Simulation summary

2H-CuInO2, Cd dopant on an In site, 1 out of 8 by PBEsol+U -> computed max. energy gap near EF 0.458 eV, computed HOMO-LUMO energy gap ΔEHL 0.000 eV
orthorhombic TiNiSi (space group Pnma) by DFT (PBE) -> N(E) within ~0.4 eV of EF 0.562 states/eV per atom
Ga3PAs2 (space group P3m1), Se dopant on a P site (site 1 of 2), 1 out of 6 by DFT (PBEsol) -> cell parameter a 3.990 Å, unit-cell parameter c 19.32 Å, mean distance between the dopant and its 4 nearest neighbours 2.563 Å, relative change in volume per atom 1.903 %
LiBeAs (space group P4/nmm) by HSE06@PBE -> computed min. direct gap 1.950 eV
TaW2MoN4 (space group Amm2) by DFT (r2SCAN) -> N(E) within ~0.4 eV of EF 0.413 states/eV per atom
ordered W0.5Mo0.5S0.5Se1.5 (space group Pmn21) by PBE+D3(BJ) (remark: doubtful) -> effective mass of electrons 0.51 m_0
WC-type TaC, (11-20) surface, 10.7 Å thick layer by MACE-MPA-0 (machine-learned potential) -> surface energy per unit area 2.32 J m⁻²; vs lab value: TaC (phase not stated): mean surface energy = 1.29 J/m² (1373 K)
Zn2TeS (space group P-4m2) by MACE-MPA-0+D3(BJ) (machine-learned potential) -> atomic volume 23.8 Å³ per atom
Li2CoNiO4 (space group Imma), Cd dopant on a Co site, 1 out of 4 by DFT (PBEsol) -> N(E) within ~0.4 eV of EF 0.316 states/eV per atom, spin polarisation in the vicinity of the Fermi level 52.92 %, total magnetization of the cell 3.004 μB, maximum site-projected spin moment 0.579 μB
CaCd2As2 (space group P-3m1), (11-20) surface, 4.4 Å film by hybrid DFT (HSE06) -> E_vac − E_VBM 5.01 eV
ordered Na0.5Li0.5NbO3 (space group R3), neutral Li interstitial, 40-atom host supercell by HSE06@PBE -> computed max. energy gap near EF 4.945 eV, computed HOMO-LUMO energy gap ΔEHL 0.862 eV, total magnetization of the cell 0.989 μB, maximum site-projected spin moment 0.364 μB
MoSeTe (space group P-6m2), Sb substituting for Te, 1 in 8 by r2SCAN+D3(BJ) -> cell parameter a 3.400 Å, unit-cell parameter c 13.63 Å, mean distance between the dopant and its 3 nearest neighbours 2.758 Å, relative change in volume per atom -0.335 %